DFT results

1. CdZnGe$_{4}$O$_{10}$ (space group #38), -2.4% biaxial strain in the (001) plane: PBEsol lattice constant a 9.858 Å, lattice constant b 3.489 Å, lattice constant c 10.34 Å, density 5.869 g/cm³, mean distance to the nearest neighbour 1.877 Å, shortest distance from Zn to its first shell of neighbours 1.958 Å
2. Si3C2Ge (space group I-4m2), -0.8% uniaxial strain along [110]: PBEsol lattice constant a 3.252 Å, lattice constant c 14.83 Å, density 3.830 g/cm³, mean distance to the nearest neighbour 1.986 Å, shortest distance from Ge to its first shell of neighbours 2.317 Å, longest distance from Ge to its first shell of neighbours 2.317 Å
3. ZnPdSr₂Si₆ (space group #8): PBE lattice constant a 10.85 Å, lattice constant b 4.406 Å, lattice constant c 8.716 Å, density 4.478 g/cm³, mean distance to the nearest neighbour 2.630 Å, β of the conventional cell 113.4 °
4. TiMoN$_{2}$ (titanium molybdenum nitride) (space group #156): PBE lattice constant a 3.093 Å, lattice constant c 5.790 Å, density 5.949 g/cm³, mean distance to the nearest neighbour 1.949 Å